First-principles data

With harmonic transition-state theory on r2SCAN+rVV10//rev-vdW-DF2, we obtain for the reaction MoF2* → MoF* + F* on Mo(110) (remark: the same calculation in rev-vdW-DF2 missed its lab check on barriers) a log10 of the forward rate constant in s⁻¹ at 200 °C of 3.9, a log10 of the forward rate constant in s⁻¹ at 300 °C of 5.6, a log10 of the forward rate constant in s⁻¹ at 400 °C of 6.8 and a log10 k_b (s⁻¹ per site, unit coverages) at 300 °C of 6.8.

Calculations on the reaction Al(C2H5)3F* → Al(C2H5)3* + F* on Al-terminated Al3Ti(110) with harmonic transition-state theory on r2SCAN+rVV10//rev-vdW-DF2 (remark: the same calculation in rev-vdW-DF2 missed its lab check on barriers; only an estimate, as no saddle converged; a reactant or product has no intact minimum) yield a log10 of the forward rate constant in s⁻¹ at 200 °C of 3.8, a log10 of the forward rate constant in s⁻¹ at 300 °C of 5.5 and a log10 of the forward rate constant in s⁻¹ at 400 °C of 6.7.

With harmonic transition-state theory on rev-vdW-DF2, we obtain for the Langmuir–Hinshelwood step H₂* + F* → HF* + H* on Al-terminated Al₃Ta(110) (remark: this method missed its lab check on barriers) a log10 of the forward rate constant in s⁻¹ at 200 °C, per site at unit coverages of -5.8, a log10 of the forward rate constant in s⁻¹ at 300 °C, per site at unit coverages of -3.0, a log10 of the forward rate constant in s⁻¹ at 400 °C, per site at unit coverages of -1.1 and a log10 k_b (s⁻¹ per site, unit coverages) at 300 °C of 12.0.

Calculations on the reaction CH3CH(CH2)CH3* → CH3C(CH2)CH3* + H* on Al/Co-terminated CoAl(110) with harmonic transition-state theory on optB88-vdW//rev-vdW-DF2 (remark: the same calculation in rev-vdW-DF2 missed its lab check on barriers) yield a log10 of the forward rate constant in s⁻¹ at 200 °C of 10.3, a log10 of the forward rate constant in s⁻¹ at 300 °C of 10.6, a log10 of the forward rate constant in s⁻¹ at 400 °C of 10.8 and a log10 k_b (s⁻¹ per site, unit coverages) at 300 °C of 5.7.

With harmonic transition-state theory on rev-vdW-DF2, we obtain for the reaction of adsorbed H₂ with adsorbed F to give adsorbed HF and adsorbed H on the (100) surface of TiN terminated by both N and Ti (remark: this method missed its lab check on barriers; freeing the products takes more than this barrier; DFT didn't follow the whole path; a reactant or product has no intact minimum) a log10 of the forward rate constant in s⁻¹ at 200 °C, per site at unit coverages of -2.9, a log10 of the forward rate constant in s⁻¹ at 300 °C, per site at unit coverages of -0.3 and a log10 of the forward rate constant in s⁻¹ at 400 °C, per site at unit coverages of 1.5.

Calculations on the surface reaction CH₃CO* + O* ⟶ CH₂CO* + OH* on the Co(0001) slab with harmonic transition-state theory on r2SCAN+rVV10//rev-vdW-DF2 (remark: the same calculation in rev-vdW-DF2 missed its lab check on barriers) yield a log10 of the forward rate constant in s⁻¹ at 200 °C, per site at unit coverages of 3.4, a log10 of the forward rate constant in s⁻¹ at 300 °C, per site at unit coverages of 5.0, a log10 of the forward rate constant in s⁻¹ at 400 °C, per site at unit coverages of 6.2 and a log10 k_b (s⁻¹ per site, unit coverages) at 300 °C of 7.6.

Calculations on the surface reaction H₂O* + Cl* ⟶ HCl* + OH* on the Rh(111) slab with harmonic transition-state theory on optB88-vdW//rev-vdW-DF2 (remark: the same calculation in rev-vdW-DF2 missed its lab check on barriers; only an estimate, as no saddle converged) yield a log10 of the forward rate constant in s⁻¹ at 200 °C, per site at unit coverages of -1.4, a log10 of the forward rate constant in s⁻¹ at 300 °C, per site at unit coverages of 0.9, a log10 of the forward rate constant in s⁻¹ at 400 °C, per site at unit coverages of 2.6 and a log10 k_b (s⁻¹ per site, unit coverages) at 300 °C of 12.0.

With harmonic transition-state theory on r2SCAN+rVV10//rev-vdW-DF2, we obtain for the surface reaction CH₂C(CH₂)NCCH₂_ads → CH₂C(CH₂)N_ads + CH₂C_ads at the Al-terminated (001) surface of θ-CuAl₂ (remark: the same calculation in rev-vdW-DF2 missed its lab check on barriers; the surface itself rearranges) a log10 of the forward rate constant in s⁻¹ at 200 °C of -1.0, a log10 of the forward rate constant in s⁻¹ at 300 °C of 1.4, a log10 of the forward rate constant in s⁻¹ at 400 °C of 3.2 and a log10 k_b (s⁻¹ per site, unit coverages) at 300 °C of -5.3.

With harmonic transition-state theory on r2SCAN+rVV10//rev-vdW-DF2, we obtain for the surface reaction CHCHCCHO* + O* ⟶ CHCHCCO* + OH* on the Ru(101̄5) slab (remark: the same calculation in rev-vdW-DF2 missed its lab check on barriers) a log10 of the forward rate constant in s⁻¹ at 200 °C, per site at unit coverages of -5.9, a log10 of the forward rate constant in s⁻¹ at 300 °C, per site at unit coverages of -2.5, a log10 of the forward rate constant in s⁻¹ at 400 °C, per site at unit coverages of -0.1 and a log10 k_b (s⁻¹ per site, unit coverages) at 300 °C of -0.6.

Calculations on the reaction SiHI2* → SiI2* + H* on Si-terminated MnP-type RhSi(011) (axes b < a < c) with harmonic transition-state theory on r2SCAN+rVV10//rev-vdW-DF2 (remark: the same calculation in rev-vdW-DF2 missed its lab check on barriers) yield a log10 of the forward rate constant in s⁻¹ at 200 °C of 9.5, a log10 of the forward rate constant in s⁻¹ at 300 °C of 10.2, a log10 of the forward rate constant in s⁻¹ at 400 °C of 10.7 and a log10 k_b (s⁻¹ per site, unit coverages) at 300 °C of 8.6.

Calculations on C₂H₂* dissociation to CHC* + H* on Si-terminated PtSi(011) (cell axes ordered b < a < c) with harmonic transition-state theory on r2SCAN+rVV10//rev-vdW-DF2 (remark: the same calculation in rev-vdW-DF2 missed its lab check on barriers) yield a log10 of the forward rate constant in s⁻¹ at 200 °C of -9.2, a log10 of the forward rate constant in s⁻¹ at 300 °C of -5.0, a log10 of the forward rate constant in s⁻¹ at 400 °C of -2.1, a log10 k_b (s⁻¹ per site, unit coverages) at 300 °C of -2.0 and a log10 of the reaction probability per gas-surface collision at 300 °C of -0.2.

With harmonic transition-state theory on r2SCAN+rVV10//rev-vdW-DF2, we obtain for the reaction HI* → H* + I* on Si-terminated tetragonal MoSi2(112) (remark: the same calculation in rev-vdW-DF2 missed its lab check on barriers) a log10 of the forward rate constant in s⁻¹ at 200 °C of 11.8, a log10 of the forward rate constant in s⁻¹ at 300 °C of 11.8, a log10 of the forward rate constant in s⁻¹ at 400 °C of 11.8, a log10 k_b (s⁻¹ per site, unit coverages) at 300 °C of -4.5 and a log10 of the reaction probability per gas-surface collision at 300 °C of -0.3.

Calculations on the reaction SiBr3I* → SiBr2I* + Br* on Si-terminated Mo3Si(110) with harmonic transition-state theory on r2SCAN+rVV10//rev-vdW-DF2 (remark: the same calculation in rev-vdW-DF2 missed its lab check on barriers; DFT didn't follow the whole path) yield a log10 of the forward rate constant in s⁻¹ at 200 °C of 11.5, a log10 of the forward rate constant in s⁻¹ at 300 °C of 11.7, a log10 of the forward rate constant in s⁻¹ at 400 °C of 11.8, a log10 k_b (s⁻¹ per site, unit coverages) at 300 °C of -2.1 and a log10 of the reaction probability per gas-surface collision at 300 °C of 0.0.

With harmonic transition-state theory on r2SCAN+rVV10//rev-vdW-DF2, we obtain for the CH₃CH₂CH* → CH₃CH₂C* + H* step on the Al-terminated γ-TiAl(110) slab (remark: the same calculation in rev-vdW-DF2 missed its lab check on barriers; the slab's lower magnetic state isn't used) a log10 of the forward rate constant in s⁻¹ at 200 °C of 9.7, a log10 of the forward rate constant in s⁻¹ at 300 °C of 10.4, a log10 of the forward rate constant in s⁻¹ at 400 °C of 10.8 and a log10 k_b (s⁻¹ per site, unit coverages) at 300 °C of 5.5.

With harmonic transition-state theory on rev-vdW-DF2, we obtain for TaNBr₃* + H* → TaNBr₂* + HBr* on the N-terminated ε-TaN(101̄1) surface (remark: this method missed its lab check on barriers; only an estimate, as no saddle converged) a log10 of the forward rate constant in s⁻¹ at 200 °C, per site at unit coverages of -11.4, a log10 of the forward rate constant in s⁻¹ at 300 °C, per site at unit coverages of -7.0, a log10 of the forward rate constant in s⁻¹ at 400 °C, per site at unit coverages of -3.9 and a log10 k_b (s⁻¹ per site, unit coverages) at 300 °C of 10.3.

Calculations on the reaction SiF2I* → SiFI* + F* on Si-terminated CoSi2(111) with harmonic transition-state theory on optB88-vdW//rev-vdW-DF2 (remark: the same calculation in rev-vdW-DF2 missed its lab check on barriers) yield a log10 of the forward rate constant in s⁻¹ at 200 °C of 6.7, a log10 of the forward rate constant in s⁻¹ at 300 °C of 7.7, a log10 of the forward rate constant in s⁻¹ at 400 °C of 8.5 and a log10 k_b (s⁻¹ per site, unit coverages) at 300 °C of 11.0.

Calculations on AlH₂F* → AlHF* + H* on Al/Ni-terminated NiAl(110) with harmonic transition-state theory on rev-vdW-DF2 (remark: this method missed its lab check on barriers) yield a log10 of the forward rate constant in s⁻¹ at 200 °C of 12.7, a log10 of the forward rate constant in s⁻¹ at 300 °C of 12.8, a log10 of the forward rate constant in s⁻¹ at 400 °C of 12.9, a log10 k_b (s⁻¹ per site, unit coverages) at 300 °C of 11.0 and a log10 of the reaction probability per gas-surface collision at 300 °C of 0.0.

Calculations on *MoO₂(NH₃) → *MoO₂ + *NH₃ on β-Mo₂N(001) (Mo/N-terminated) with harmonic transition-state theory on r2SCAN+rVV10//rev-vdW-DF2 (remark: the same calculation in rev-vdW-DF2 missed its lab check on barriers) yield a log10 of the forward rate constant in s⁻¹ at 200 °C of 5.8, a log10 of the forward rate constant in s⁻¹ at 300 °C of 7.1 and a log10 of the forward rate constant in s⁻¹ at 400 °C of 7.9.

With harmonic transition-state theory on rev-vdW-DF2, we obtain for the dissociation of adsorbed SiI₃N(C(CH₃)(NCH(CH₃)₂))(CH(CH₃)₂) into adsorbed iPr-amd and adsorbed SiI₃ on Ni/Si-terminated NiSi(111) (iPr-amd: N,N'-diisopropylacetamidinate) (remark: this method missed its lab check on barriers; a lower, chelated state may have been missed; only an estimate, as no saddle converged) a log10 of the forward rate constant in s⁻¹ at 200 °C of 13.0, a log10 of the forward rate constant in s⁻¹ at 300 °C of 13.1 and a log10 of the forward rate constant in s⁻¹ at 400 °C of 13.1.

Calculations on the surface reaction CH₂CCHC* + O* ⟶ CHCCHC* + OH* on the Ir(111) slab with harmonic transition-state theory on optB88-vdW//rev-vdW-DF2 (remark: the same calculation in rev-vdW-DF2 missed its lab check on barriers; a much lower path may exist) yield a log10 of the forward rate constant in s⁻¹ at 200 °C, per site at unit coverages of -2.1, a log10 of the forward rate constant in s⁻¹ at 300 °C, per site at unit coverages of 0.6, a log10 of the forward rate constant in s⁻¹ at 400 °C, per site at unit coverages of 2.5 and a log10 k_b (s⁻¹ per site, unit coverages) at 300 °C of 4.6.

With harmonic transition-state theory on RPBE//rev-vdW-DF2, we obtain for the surface reaction CH₃NC* + O* ⟶ CH₂NC* + OH* on the W(110) slab a log10 of the forward rate constant in s⁻¹ at 200 °C, per site at unit coverages of -5.8, a log10 of the forward rate constant in s⁻¹ at 300 °C, per site at unit coverages of -2.6, a log10 of the forward rate constant in s⁻¹ at 400 °C, per site at unit coverages of -0.4 and a log10 k_b (s⁻¹ per site, unit coverages) at 300 °C of 10.4.

Calculations on Me-amd transfer from adsorbed Al(N(CH₃)₂)2(Me-amd) to the Al/Ir-terminated IrAl(110) surface (leaving adsorbed Al(N(CH₃)₂)2) (Me-amd: N,N'-dimethylacetamidinate) with harmonic transition-state theory on rev-vdW-DF2 (remark: this method missed its lab check on barriers) yield a log10 of the forward rate constant in s⁻¹ at 200 °C of 7.5, a log10 of the forward rate constant in s⁻¹ at 300 °C of 8.5, a log10 of the forward rate constant in s⁻¹ at 400 °C of 9.3, a log10 k_b (s⁻¹ per site, unit coverages) at 300 °C of 4.3 and a log10 of the reaction probability per gas-surface collision at 300 °C of 0.0.

With harmonic transition-state theory on rev-vdW-DF2, we obtain for cyclo[CH₂CH₂CH₂CH₂CH](ads) → cyclo[CH₂CH₂CH₂CHCH](ads) + H(ads) over Si-terminated TaSi₂ (101̄2) (remark: this method missed its lab check on barriers) a log10 of the forward rate constant in s⁻¹ at 200 °C of 2.9, a log10 of the forward rate constant in s⁻¹ at 300 °C of 4.6, a log10 of the forward rate constant in s⁻¹ at 400 °C of 5.9 and a log10 k_b (s⁻¹ per site, unit coverages) at 300 °C of 6.1.

With harmonic transition-state theory on RPBE//rev-vdW-DF2, we obtain for Cl atom transfer from adsorbed SiCl₃CH₃ to the Si-terminated (112) surface of tetragonal WSi₂, leaving SiCl₂CH₃* (remark: the reactant is unbound in this method, so this means little) a log10 of the forward rate constant in s⁻¹ at 200 °C of 2.5, a log10 of the forward rate constant in s⁻¹ at 300 °C of 4.3 and a log10 of the forward rate constant in s⁻¹ at 400 °C of 5.5.